Relaxed structures from a DFT study of these cases:
- an O vacancy with added Cl near the interface of amorphous HfO2 on amorphous SiO2
- an O vacancy near the interface of amorphous HfO2 on amorphous SiO2

They can include metastable forms and reference structures, such as a clean host or a free molecule. Learned potentials proposed many of the starting structures, and made any amorphous part.

A periodic cell (ClHf40O149Si35, charge -1), relaxed in r2SCAN:
225
Lattice="11 0 0 0 11 0 0 0 24.3671" pbc="T T T"
O 7.018 3.688 0.047
Si 7.976 2.372 0.172
Hf 8.042 7.323 0.159
Hf 3.332 10.784 0.16
O 1.259 3.228 0.562
O 0.806 8.732 0.575
O 7 1.26 0.898
Hf 4.317 7.602 0.874
O 1.638 0.29 1.141
O 9.294 2.804 1.053
Hf 10.624 4.572 1.163
O 6.236 7.982 1.186
O 9.033 8.693 1.382
Hf 10.82 10.424 1.399
O 8.733 5.822 1.51
Hf 7.256 10.065 1.454
O 3.986 0.896 1.813
O 3.445 9.272 1.834
O 8.97 0.12 1.96
Hf 2.201 2.044 2.115
O 0.684 5.815 2.294
O 3.437 6.699 2.447
O 4.149 3.374 2.495
Hf 5.643 1.948 2.653
O 0.113 1.327 2.769
O 7.371 3.003 2.945
O 5.842 10.789 2.902
O 0.189 9.101 2.989
Hf 9.218 1.866 3.098
O 9.836 4.097 3.225
Hf 7.926 4.941 3.238
Hf 1.612 7.592 3.211
O 7.509 9.079 3.257
Hf 9.32 8.242 3.385
O 1.505 3.398 3.462
Hf 3.76 10.406 3.467
Hf 4.034 5.082 3.634
O 5.997 5.498 3.612
O 2.477 0.838 3.801
O 8.165 0.553 4.333
O 8.344 6.642 4.349
Hf 0.428 4.911 4.38
O 10.912 7.058 4.39
O 2.793 8.704 4.442
O 5.371 1.705 4.587
O 2.208 5.937 4.581
Hf 6.697 10.07 4.822
Hf 1.089 1.845 4.977
O 9.931 2.277 5.122
O 4.709 10.166 5.215
O 3.932 3.918 5.28
O 9.204 9.048 5.271
O 7.641 4.408 5.454
O 6.175 8.16 5.458
O 0.251 10.953 5.501
O 4.5 6.316 5.554
Hf 6.563 6.203 5.698
Hf 9.224 0.312 6.036
O 1.331 3.778 5.965
O 10.187 5.264 6.031
Hf 4.147 8.36 6.097
Hf 9.828 7.285 6.196
O 2.677 1.485 6.319
Hf 4.533 2.254 6.313
Hf 2.819 5.197 6.566
Hf 9.089 3.598 6.655
O 7.277 10.666 6.669
O 8.058 6.774 7.072
O 0.462 8.031 7.098
O 8.423 1.791 7.158
Hf 0.813 10.103 7.179
O 2.769 9.682 7.377
O 3.193 7.039 7.454
O 4.894 0.59 7.589
Hf 1.518 2.483 7.73
O 5.985 2.872 7.708
O 9.759 10.21 7.702
O 3.463 3.69 7.848
O 5.124 8.706 7.902
O 10.741 3.284 8.035
O 1.294 5.517 8.066
O 5.816 5.782 8.09
Hf 6.818 0.963 8.21
O 0.647 0.679 8.407
O 8.623 4.242 8.569
Hf 1.693 7.475 8.745
Hf 4.157 10.236 8.884
Hf 7.759 6.045 8.959
Hf 5.05 4.002 9.286
O 9.768 6.561 9.288
Hf 10.832 4.762 9.358
Hf 4.91 7.336 9.386
O 0.468 9.056 9.537
O 6.203 10.418 9.54
O 8.425 1.197 9.649
Cl 2.897 1.338 9.56
Hf 10.108 10.922 9.639
O 3.222 8.488 9.689
O 3.792 5.766 9.927
O 6.928 7.605 9.864
O 5.884 2.201 10.195
O 6.771 4.676 10.26
O 1.319 3.776 10.454
O 1.091 6.428 10.494
Hf 7.945 2.993 10.555
O 9.093 9.373 10.639
O 9.794 3.757 10.936
Hf 10.446 7.8 10.877
Hf 7.101 9.379 10.991
O 10.903 0.956 11.081
O 3.985 3.691 11.131
O 5.136 8.381 11.324
O 4.09 10.71 11.303
Hf 2.557 5.132 11.484
Hf 4.342 1.776 11.644
Hf 0.274 2.679 11.876
O 9.013 6.722 11.882
Si 4.235 9.392 12.232
O 7.257 10.935 12.176
O 2.418 1.908 12.428
O 7.912 2.457 12.434
O 0.351 7.958 12.599
O 1.059 4.392 13.034
O 3.47 6.007 13.049
O 7.273 8.24 12.995
O 2.908 8.846 12.974
Si 7.09 1.235 13.108
O 5.527 1.69 13.169
Si 8.414 7.085 13.31
O 5.224 9.766 13.495
O 0.298 2.014 13.793
Si 1.804 1.481 13.887
O 7.722 5.864 14.11
Si 0.058 7.629 14.143
O 1.817 10.906 14.075
Si 6.197 8.69 14.186
O 9.66 4.175 14.304
O 9.452 7.816 14.327
Si 4.322 6.09 14.402
Si 2.264 9.413 14.364
Si 0.256 4.581 14.465
O 5.397 7.329 14.473
O 7.632 0.903 14.595
O 5.042 4.639 14.612
O 0.415 6.17 14.693
O 2.774 2.163 14.969
O 0.987 8.646 14.97
Si 8.4 4.793 15.129
O 7.112 9.384 15.33
O 3.378 9.384 15.53
O 7.221 3.83 15.723
O 3.486 6.332 15.791
Si 7.779 10.831 15.77
O 0.711 3.925 15.877
Si 5.606 3.921 15.958
O 4.969 2.459 16.281
O 9.327 10.849 16.277
Si 3.418 2.02 16.436
O 9.08 5.531 16.395
O 0.378 1.448 16.881
O 3.136 0.547 17.009
Si 3.403 9.968 17.027
O 6.964 0.282 17.086
Si 0.937 2.974 17.156
O 5.082 4.819 17.226
Si 4.226 6.209 17.233
O 2.54 2.972 17.416
Si 10.094 0.639 17.476
O 5.361 7.333 17.49
O 4.87 9.826 17.587
Si 8.96 5.723 17.983
O 2.436 9.098 17.98
O 9.208 1.783 18.241
Si 6.223 10.372 18.175
O 7.668 6.557 18.328
O 3.122 6.491 18.386
O 0.201 3.468 18.519
O 10.25 6.521 18.518
Si 6.47 7.522 18.649
O 7.042 9.036 18.591
O 10.454 10.562 18.634
O 8.74 4.308 18.72
Si 9.716 3.088 19.069
Si 2.625 7.899 19.061
O 5.949 0.261 19.477
O 1.228 7.642 19.763
Si 10.696 7.218 19.901
O 5.908 7.112 20.111
Si 9.893 10.184 20.114
O 3.67 8.404 20.206
O 9.86 8.572 20.233
O 8.405 10.757 20.369
Si 7.005 0.497 20.663
O 9.666 2.864 20.682
O 7.195 2.083 20.783
O 10.511 6.143 21.104
Si 4.714 7.549 21.113
O 10.858 10.887 21.201
Si 8.342 2.847 21.624
O 3.9 6.274 21.68
O 7.79 4.319 21.978
O 6.337 10.932 22.007
O 5.399 8.471 22.27
O 0.937 1.863 22.609
O 5.182 4.226 22.634
O 1.024 7.492 22.643
Si 0.39 0.32 22.658
O 2.568 4.104 22.746
Si 10.669 6.548 22.675
Si 3.848 5.132 22.852
O 1.694 10.268 22.925
O 8.525 2.039 23.03
Si 6.153 9.703 23.009
Si 6.669 4.628 23.124
O 9.408 7.399 23.137
Si 1.988 2.768 23.482
O 6.761 6.157 23.538
Si 1.579 8.683 23.553
O 10.786 5.3 23.71
O 3.185 8.623 23.808
O 7.528 9.312 23.761
O 10.402 0.007 23.865
O 3.168 1.742 23.902
O 3.903 5.912 24.255
O 5.298 10.243 24.291

A periodic cell (ClHf40O149Si35, charge -2, net moment 1 μB), relaxed in r2SCAN:
225
Lattice="11 0 0 0 11 0 0 0 24.3671" pbc="T T T"
O 7.044 3.689 0.043
Si 7.986 2.361 0.163
Hf 8.032 7.331 0.155
Hf 3.338 10.784 0.172
O 1.24 3.229 0.576
O 0.814 8.736 0.584
O 7.002 1.258 0.881
Hf 4.309 7.596 0.89
O 9.309 2.791 1.039
O 1.644 0.292 1.173
Hf 10.582 4.597 1.158
O 6.23 7.994 1.173
O 9.028 8.696 1.379
Hf 7.268 10.097 1.446
Hf 10.827 10.431 1.419
O 8.726 5.814 1.482
O 3.977 0.913 1.822
O 3.496 9.3 1.807
O 8.981 0.147 1.948
Hf 2.203 2.065 2.122
O 0.662 5.802 2.305
O 4.12 3.376 2.513
O 3.412 6.708 2.458
Hf 5.635 1.962 2.686
O 0.13 1.301 2.821
O 7.374 2.999 2.939
O 5.839 10.817 2.893
O 0.181 9.105 2.995
Hf 9.236 1.882 3.121
O 9.819 4.104 3.213
Hf 7.894 4.954 3.249
Hf 1.588 7.586 3.232
O 7.53 9.143 3.255
Hf 9.306 8.257 3.398
O 1.483 3.381 3.496
Hf 3.74 10.42 3.47
O 5.97 5.505 3.576
Hf 4.016 5.089 3.663
O 2.501 0.898 3.851
O 8.213 0.579 4.338
O 8.326 6.669 4.303
Hf 0.392 4.902 4.4
O 10.905 7.061 4.402
O 2.777 8.733 4.388
O 5.381 1.726 4.613
O 2.175 5.927 4.596
Hf 6.673 10.11 4.82
Hf 1.116 1.859 5.035
O 10.017 2.332 5.139
O 4.684 10.201 5.203
O 3.932 3.923 5.303
O 9.248 9.073 5.278
O 7.638 4.453 5.417
O 6.153 8.185 5.364
O 4.486 6.323 5.547
O 0.313 0.01 5.677
Hf 6.548 6.258 5.713
O 1.344 3.78 5.986
O 10.178 5.296 6.034
Hf 9.261 0.266 6.057
Hf 4.107 8.393 6.121
Hf 9.864 7.332 6.237
Hf 4.534 2.251 6.371
O 2.604 1.543 6.465
Hf 2.821 5.204 6.587
O 7.304 10.669 6.631
Hf 9.063 3.638 6.659
O 8.05 6.858 7.038
O 8.459 1.808 7.089
O 0.47 8.076 7.127
O 3.109 7.06 7.381
O 2.802 9.675 7.356
Hf 0.873 10.134 7.386
O 4.938 0.636 7.55
O 5.978 2.98 7.699
O 5.182 8.625 7.818
O 9.731 10.246 7.771
Hf 1.563 2.541 7.934
O 3.462 3.691 7.892
O 10.735 3.315 7.967
O 1.285 5.508 8.038
Hf 6.837 1.042 8.136
O 5.841 5.798 8.064
O 0.585 0.784 8.508
O 8.657 4.313 8.562
Hf 1.714 7.469 8.787
Hf 7.731 6.104 8.925
Hf 4.396 10.135 8.961
O 9.771 6.63 9.195
Hf 5.059 4.073 9.316
Hf 10.786 4.806 9.302
O 6.452 10.601 9.432
Hf 4.961 7.43 9.488
O 0.474 9.079 9.519
Cl 2.942 1.151 9.635
O 8.474 1.372 9.624
O 3.207 8.495 9.683
Hf 9.958 10.96 9.713
O 3.763 5.767 9.905
O 6.979 7.601 9.954
O 5.89 2.272 10.223
O 1.362 3.655 10.197
O 6.784 4.732 10.267
O 1.04 6.366 10.467
Hf 7.94 3.05 10.617
O 9.007 9.391 10.647
Hf 10.36 7.854 10.835
O 9.86 3.741 10.915
Hf 6.827 9.387 10.954
O 10.857 0.878 11.206
O 3.937 3.664 11.165
O 4.444 10.61 11.329
Hf 2.577 5.172 11.47
O 5.039 8.126 11.63
Hf 4.395 1.754 11.655
Hf 0.39 2.656 11.704
O 9.018 6.654 11.826
O 7.243 10.934 12.19
Si 4.269 9.341 12.36
O 2.454 1.728 12.486
O 7.895 2.47 12.469
O 0.349 7.921 12.531
O 1.114 4.377 12.817
O 3.472 6.055 13.047
O 7.298 8.194 13.016
O 2.801 9.118 12.978
Si 7.097 1.212 13.124
O 5.536 1.702 13.211
Si 8.419 7.017 13.257
O 5.225 9.709 13.656
O 0.398 2.361 13.83
Si 1.744 1.451 13.933
O 7.724 5.784 14.047
Si 0.087 7.447 14.051
O 1.281 10.925 14.112
Si 6.27 8.634 14.23
O 9.63 4.058 14.278
Si 0.274 4.308 14.318
O 9.491 7.675 14.285
Si 4.325 6.099 14.407
Si 2.035 9.525 14.355
O 0.414 5.954 14.496
O 7.653 0.886 14.615
O 4.991 4.616 14.607
O 5.454 7.284 14.581
O 0.996 8.452 14.936
O 2.785 1.889 15.068
Si 8.412 4.745 15.088
O 7.235 9.334 15.344
O 3.145 9.726 15.5
O 7.205 3.826 15.717
O 0.745 3.912 15.847
O 3.462 6.344 15.786
Si 7.879 10.793 15.754
Si 5.595 3.915 15.944
O 9.445 10.858 16.219
O 4.977 2.45 16.298
O 9.101 5.486 16.356
Si 3.444 1.99 16.536
O 0.452 1.457 16.903
Si 3.43 10.043 17.035
O 7.141 0.216 17.129
Si 0.965 3.008 17.147
O 5.069 4.82 17.21
Si 4.167 6.177 17.237
O 3.229 0.611 17.341
O 4.988 9.832 17.268
O 2.569 3.043 17.406
Si 10.147 0.651 17.452
O 5.243 7.328 17.596
Si 8.941 5.721 17.931
O 2.565 9.07 17.982
Si 6.242 10.324 18.102
O 9.243 1.804 18.185
O 7.609 6.526 18.212
O 3.034 6.413 18.38
O 0.209 3.499 18.507
O 10.198 6.556 18.498
O 6.967 8.981 18.648
O 10.481 10.584 18.63
O 8.741 4.325 18.714
Si 6.43 7.459 18.675
Si 9.72 3.101 19.04
Si 2.639 7.856 19.051
O 5.901 0.227 19.391
O 1.208 7.693 19.72
Si 10.68 7.243 19.873
Si 9.882 10.204 20.093
O 5.946 7.011 20.157
O 3.704 8.323 20.195
O 9.841 8.593 20.217
O 8.386 10.775 20.288
Si 6.961 0.472 20.581
O 9.632 2.839 20.648
O 7.151 2.056 20.747
O 10.514 6.169 21.082
Si 4.738 7.488 21.13
O 10.821 10.892 21.214
Si 8.305 2.816 21.59
O 3.895 6.237 21.703
O 7.757 4.29 21.946
O 6.317 10.875 21.921
O 5.405 8.432 22.278
O 0.922 1.863 22.615
O 1.013 7.511 22.635
Si 0.377 0.319 22.666
O 5.174 4.199 22.667
Si 10.661 6.562 22.66
O 2.553 4.096 22.761
Si 3.842 5.107 22.881
O 1.689 10.274 22.928
O 8.502 2.022 23.004
Si 6.149 9.694 22.982
Si 6.67 4.615 23.12
O 9.394 7.406 23.123
Si 1.965 2.766 23.5
O 6.769 6.147 23.521
Si 1.579 8.687 23.559
O 10.782 5.313 23.693
O 7.523 9.325 23.749
O 3.183 8.614 23.808
O 10.402 0.006 23.88
O 3.149 1.748 23.922
O 5.293 10.281 24.237
O 3.9 5.895 24.278

A periodic cell (ClHf40O149Si35, charge -1), relaxed in r2SCAN:
225
Lattice="11 0 0 0 11 0 0 0 24.3671" pbc="T T T"
O 7.039 3.681 0.051
Hf 8.017 7.347 0.137
Si 7.986 2.356 0.163
Hf 3.336 10.758 0.203
O 1.179 3.262 0.576
O 0.826 8.726 0.615
O 7.013 1.25 0.898
Hf 4.31 7.571 0.9
O 9.302 2.789 1.051
Hf 10.554 4.616 1.149
O 6.222 8.011 1.179
O 1.659 0.264 1.263
O 9.02 8.693 1.39
Hf 10.833 10.42 1.439
O 8.699 5.819 1.468
Hf 7.27 10.103 1.453
O 3.999 0.9 1.838
O 3.528 9.302 1.81
O 8.995 0.147 1.965
Hf 2.252 2.104 2.051
O 0.627 5.822 2.315
O 4.113 3.367 2.506
O 3.389 6.702 2.473
Hf 5.635 1.955 2.712
O 0.134 1.308 2.899
O 5.834 10.818 2.914
O 7.362 2.999 2.952
O 0.166 9.103 3.021
Hf 9.223 1.885 3.119
O 9.792 4.118 3.207
Hf 7.865 4.962 3.209
Hf 1.56 7.582 3.238
O 7.529 9.16 3.271
Hf 9.288 8.254 3.407
O 1.483 3.404 3.453
Hf 3.724 10.43 3.47
O 5.94 5.493 3.563
Hf 3.988 5.077 3.662
O 2.536 0.971 3.856
O 8.288 6.664 4.281
O 8.2 0.595 4.351
Hf 0.349 4.905 4.391
O 10.881 7.059 4.423
O 2.757 8.741 4.382
O 5.358 1.727 4.643
O 2.143 5.917 4.612
Hf 6.649 10.118 4.826
Hf 1.107 1.872 4.949
O 10.036 2.374 5.142
O 4.657 10.209 5.209
O 3.894 3.902 5.309
O 6.119 8.189 5.343
O 9.242 9.075 5.297
O 7.618 4.453 5.41
O 4.47 6.301 5.543
O 0.299 0.085 5.712
Hf 6.538 6.262 5.682
O 1.307 3.747 5.95
O 10.163 5.305 6.049
Hf 9.235 0.256 6.068
Hf 4.089 8.387 6.113
Hf 9.864 7.346 6.267
Hf 4.46 2.222 6.384
O 2.439 1.564 6.551
Hf 9.037 3.645 6.628
Hf 2.796 5.199 6.569
O 7.283 10.665 6.644
O 8.022 6.866 7.022
O 8.431 1.815 7.076
O 0.478 8.109 7.125
O 3.076 7.053 7.356
O 2.801 9.677 7.359
Hf 0.886 10.17 7.406
O 4.897 0.626 7.554
O 5.92 2.974 7.669
O 5.165 8.598 7.814
O 9.74 10.262 7.783
O 10.745 3.272 7.939
O 3.426 3.678 7.91
O 1.27 5.481 8.012
Hf 6.807 1.053 8.133
Hf 1.571 2.593 8.118
O 5.827 5.787 8.081
O 0.573 0.828 8.529
O 8.68 4.331 8.543
Hf 1.704 7.463 8.779
Hf 7.722 6.115 8.91
Hf 4.393 10.112 8.961
O 9.779 6.655 9.132
Hf 5.062 4.08 9.315
Hf 10.753 4.814 9.268
O 6.446 10.595 9.419
Hf 4.96 7.419 9.5
O 0.482 9.087 9.517
O 8.459 1.378 9.612
Cl 2.932 1.095 9.685
O 3.196 8.476 9.678
Hf 9.93 10.963 9.726
O 3.752 5.757 9.895
O 6.981 7.61 9.942
O 1.365 3.579 10.105
O 5.888 2.275 10.21
O 6.796 4.725 10.255
O 1.018 6.322 10.439
Hf 7.95 3.051 10.625
O 9.003 9.387 10.644
Hf 10.36 7.852 10.819
O 9.882 3.738 10.892
Hf 6.818 9.392 10.957
O 10.834 0.87 11.224
O 3.928 3.662 11.168
O 4.478 10.601 11.336
Hf 2.6 5.191 11.496
O 5.039 8.118 11.625
Hf 4.412 1.752 11.671
Hf 0.405 2.64 11.694
O 9.013 6.64 11.776
O 7.263 10.945 12.17
Si 4.282 9.335 12.37
O 2.46 1.724 12.481
O 7.912 2.474 12.469
O 0.37 7.892 12.498
O 1.127 4.369 12.777
O 7.312 8.185 12.993
O 2.811 9.127 12.976
Si 7.123 1.208 13.126
O 3.492 6.068 13.05
O 5.561 1.701 13.214
Si 8.424 6.994 13.218
O 5.252 9.697 13.655
O 0.417 2.373 13.819
Si 1.758 1.451 13.937
O 7.728 5.76 14.002
Si 0.106 7.428 14.024
O 1.284 10.929 14.107
O 9.507 7.639 14.24
Si 6.302 8.623 14.227
O 9.646 4.064 14.268
Si 0.29 4.295 14.309
Si 4.349 6.099 14.417
Si 2.038 9.528 14.355
O 0.456 5.939 14.468
O 7.691 0.871 14.605
O 4.997 4.609 14.602
O 5.485 7.274 14.579
O 0.993 8.448 14.91
O 2.806 1.888 15.061
Si 8.418 4.747 15.071
O 7.276 9.32 15.331
O 3.146 9.723 15.499
O 7.218 3.821 15.698
O 0.758 3.909 15.84
O 3.486 6.352 15.791
Si 7.913 10.78 15.752
Si 5.61 3.909 15.94
O 9.475 10.846 16.224
O 4.995 2.443 16.291
O 9.084 5.517 16.334
Si 3.462 1.987 16.535
O 0.473 1.457 16.894
Si 3.445 10.039 17.034
O 7.161 0.205 17.114
Si 0.982 3.008 17.145
O 5.089 4.816 17.204
Si 4.191 6.176 17.244
O 3.245 0.608 17.336
O 5.005 9.828 17.253
O 2.587 3.045 17.397
Si 10.175 0.647 17.455
O 5.275 7.32 17.602
Si 8.957 5.723 17.919
O 2.584 9.067 17.983
Si 6.256 10.324 18.092
O 9.264 1.794 18.186
O 7.644 6.538 18.256
O 3.059 6.413 18.387
O 0.228 3.494 18.505
O 10.231 6.54 18.48
O 10.521 10.59 18.639
O 8.757 4.315 18.679
Si 6.449 7.462 18.693
O 6.974 8.988 18.66
Si 9.736 3.099 19.033
Si 2.654 7.854 19.054
O 5.921 0.243 19.371
O 1.222 7.688 19.721
Si 10.692 7.24 19.856
Si 9.902 10.199 20.09
O 5.955 7.016 20.174
O 3.71 8.325 20.206
O 9.848 8.588 20.194
O 8.412 10.788 20.281
Si 6.981 0.477 20.564
O 9.639 2.853 20.646
O 7.161 2.061 20.749
O 10.514 6.176 21.075
Si 4.743 7.491 21.14
O 10.838 10.862 21.235
Si 8.314 2.821 21.589
O 3.9 6.242 21.722
O 6.333 10.867 21.897
O 7.761 4.292 21.958
O 5.404 8.432 22.298
O 0.944 1.856 22.612
Si 10.644 6.579 22.647
O 0.997 7.529 22.641
Si 0.391 0.313 22.676
O 5.172 4.188 22.672
O 2.549 4.096 22.765
Si 3.845 5.102 22.887
O 8.512 2.025 23.008
Si 6.145 9.71 22.974
O 1.71 10.279 22.972
Si 6.667 4.608 23.126
O 9.377 7.427 23.107
Si 1.931 2.794 23.516
O 6.756 6.14 23.538
Si 1.58 8.679 23.579
O 10.76 5.336 23.691
O 3.184 8.594 23.832
O 7.512 9.344 23.764
O 10.428 0.017 23.906
O 3.081 1.807 24.091
O 5.279 10.324 24.209
O 3.899 5.871 24.297

A periodic cell (ClHf40O149Si35, charge +3), relaxed in r2SCAN:
225
Lattice="11 0 0 0 11 0 0 0 24.3671" pbc="T T T"
O 7.03 3.674 0.138
Si 7.998 2.363 0.21
Hf 8.034 7.362 0.16
Hf 3.351 10.757 0.195
O 1.212 3.267 0.595
Hf 4.384 7.583 0.828
O 0.955 8.637 0.808
O 7.021 1.253 0.962
O 9.314 2.773 1.127
Hf 10.578 4.585 1.121
O 1.68 0.275 1.336
O 6.274 8.065 1.262
O 8.736 5.796 1.476
O 9.031 8.693 1.458
Hf 7.245 10.074 1.477
Hf 10.843 10.447 1.496
O 3.543 9.297 1.805
O 4.016 0.906 1.859
O 8.987 0.132 2.039
Hf 2.297 2.123 2.043
O 0.653 5.806 2.3
O 3.42 6.718 2.394
O 4.141 3.38 2.487
Hf 5.665 1.949 2.668
O 5.822 10.815 2.942
O 0.096 1.222 3.034
O 7.362 3.024 3.001
Hf 1.543 7.629 3.046
Hf 9.207 1.869 3.142
O 0.16 9.174 3.109
Hf 7.915 4.969 3.165
O 9.8 4.099 3.259
O 7.524 9.201 3.37
Hf 3.716 10.435 3.437
O 1.45 3.356 3.474
Hf 4.041 5.131 3.538
O 5.992 5.556 3.547
Hf 9.291 8.343 3.46
O 2.55 0.982 3.904
Hf 0.376 4.911 4.332
O 8.314 6.692 4.317
O 2.771 8.696 4.345
O 8.171 0.608 4.442
O 10.89 7.054 4.367
O 2.181 5.907 4.528
O 5.41 1.693 4.641
Hf 6.605 10.185 4.87
Hf 1.081 1.807 4.972
O 9.983 2.31 5.23
O 4.597 10.251 5.242
O 3.988 3.952 5.256
O 4.462 6.375 5.441
O 6.091 8.251 5.433
O 9.286 9.11 5.442
O 7.594 4.464 5.45
Hf 6.546 6.288 5.59
O 1.347 3.771 5.95
O 0.261 0.106 6.028
O 10.191 5.236 6.044
Hf 4.052 8.414 6.014
Hf 9.181 0.329 6.122
Hf 9.867 7.256 6.18
Hf 4.457 2.245 6.281
Hf 2.872 5.268 6.388
O 2.446 1.679 6.574
Hf 8.991 3.616 6.612
O 7.216 10.693 6.748
O 8.032 6.837 6.996
O 0.495 7.969 7.122
O 8.346 1.824 7.181
O 2.719 9.718 7.311
O 3.173 7.018 7.402
O 5.922 2.921 7.599
Hf 0.798 9.934 7.608
O 4.745 0.694 7.702
O 3.523 3.795 7.814
O 5.064 8.747 7.864
Hf 1.658 2.976 7.976
O 10.713 3.156 7.981
O 5.786 5.815 8.007
O 1.336 5.266 8.051
O 9.536 10.39 8.119
Hf 6.712 1.061 8.243
O 10.582 0.342 8.625
O 8.622 4.293 8.595
Hf 7.733 6.141 8.849
Hf 1.718 7.233 8.811
Hf 4.119 10.202 8.86
Hf 5.029 4.05 9.241
O 9.754 6.561 9.184
Hf 10.668 4.706 9.325
Hf 4.849 7.3 9.268
Cl 2.154 0.891 9.428
O 0.535 8.829 9.48
O 3.149 8.438 9.608
O 6.201 10.438 9.597
O 8.193 1.536 9.689
O 3.653 5.779 9.85
O 6.869 7.638 9.794
O 5.718 2.233 10.07
O 1.312 3.577 10.186
O 6.675 4.815 10.231
Hf 9.354 0.048 10.304
O 0.974 6.214 10.497
Hf 7.893 3.257 10.645
O 8.935 9.114 10.698
O 9.827 3.74 10.945
Hf 10.446 7.724 10.884
O 3.889 3.63 11.02
Hf 6.907 9.238 11.088
O 3.992 10.646 11.14
O 5.005 8.254 11.206
O 10.691 0.818 11.365
Hf 4.287 1.702 11.527
Hf 2.516 5.064 11.487
Hf 0.335 2.603 11.844
O 7.713 0.015 11.891
O 9.11 6.541 11.9
Si 4.191 9.34 12.114
O 2.384 1.82 12.352
O 7.82 2.569 12.45
O 0.421 7.998 12.54
O 5.57 1.428 12.906
O 1.04 4.329 12.902
O 7.348 8.121 12.933
Si 7.188 1.172 12.959
O 3.439 5.945 12.982
O 2.994 8.865 13.036
O 5.493 9.723 13.091
Si 8.506 6.989 13.313
O 0.332 2.027 13.761
Si 1.824 1.453 13.887
Si 0.143 7.618 14.091
Si 6.246 8.626 14.082
O 1.82 10.884 14.094
O 9.652 4.165 14.23
O 7.742 5.864 14.168
O 5.315 7.362 14.301
O 9.535 7.797 14.272
O 7.657 0.771 14.431
Si 0.247 4.54 14.393
Si 4.297 6.069 14.351
Si 2.337 9.42 14.436
O 0.488 6.124 14.531
O 5.061 4.649 14.564
O 2.83 2.177 14.889
O 1.08 8.582 14.968
Si 8.424 4.747 15.149
O 7.097 9.338 15.236
O 3.49 9.436 15.56
O 7.219 3.802 15.704
O 3.48 6.356 15.727
Si 7.731 10.802 15.715
O 0.72 3.905 15.788
Si 5.607 3.952 15.947
O 4.944 2.506 16.267
O 9.228 10.866 16.332
Si 3.398 2.054 16.41
O 9.166 5.42 16.407
O 0.295 1.479 16.846
O 6.76 0.288 16.892
O 3.097 0.575 16.951
Si 0.881 2.995 17.12
Si 3.386 10.007 17.088
O 5.098 4.893 17.177
Si 4.227 6.274 17.182
O 2.487 2.991 17.363
O 5.341 7.432 17.387
Si 10.033 0.677 17.506
O 4.759 9.897 17.849
Si 8.942 5.738 17.976
O 2.37 9.104 17.953
O 7.643 6.62 18.143
Si 6.205 10.453 18.151
O 9.145 1.823 18.268
O 3.131 6.535 18.34
O 0.13 3.525 18.456
O 10.217 6.55 18.518
Si 6.476 7.606 18.539
O 7.07 9.12 18.481
O 10.459 10.634 18.671
O 8.679 4.369 18.787
Si 9.67 3.14 19.08
Si 2.61 7.918 19.05
O 6.104 0.42 19.409
O 1.228 7.631 19.771
Si 10.689 7.242 19.89
O 5.931 7.205 20.016
Si 9.928 10.209 20.149
O 3.647 8.402 20.215
O 9.863 8.598 20.232
O 8.471 10.821 20.457
Si 7.065 0.567 20.674
O 9.683 2.918 20.703
O 7.214 2.148 20.888
O 10.51 6.174 21.108
Si 4.745 7.561 21.064
O 10.923 10.828 21.275
Si 8.388 2.903 21.682
O 3.988 6.252 21.658
O 6.328 10.929 21.955
O 7.846 4.368 22.106
O 5.432 8.448 22.272
Si 0.4 0.293 22.728
O 0.961 1.832 22.674
O 5.21 4.198 22.695
Si 10.647 6.559 22.668
O 0.988 7.516 22.748
O 2.585 4.096 22.756
Si 3.879 5.124 22.834
Si 6.164 9.72 22.972
O 8.588 2.067 23.088
O 1.698 10.251 23.108
Si 6.676 4.625 23.212
O 9.389 7.409 23.154
Si 1.965 2.803 23.514
O 10.76 5.294 23.693
O 6.707 6.149 23.689
Si 1.603 8.637 23.686
O 3.22 8.597 23.83
O 7.524 9.345 23.789
O 10.433 10.976 23.963
O 3.099 1.818 24.143
O 3.897 5.904 24.248
O 5.295 10.288 24.25
